Task: estimate the r²SCAN result for Rb7Ba2Ni [C2/m].
Answer: volume 77.7 Å³ per atom